1. hexagonal AlGa$_{2}$Ti$_{6}$ [No. 189]: r2SCAN meta-GGA rigidity modulus 55.9 GPa, modulus of elasticity in tension 144 GPa, Poisson's ratio 0.29, volumetric mass density 4.99 g/cc, hydrostatic bulk modulus 112 GPa, A^U 1.4
2. RhIrGa2 [Fm-3m]: r2SCAN meta-GGA rigidity modulus 64.2 GPa, modulus of elasticity in tension 176 GPa, Poisson's ratio 0.37, volumetric mass density 13.2 g/cc, hydrostatic bulk modulus 228 GPa, A^U 0.32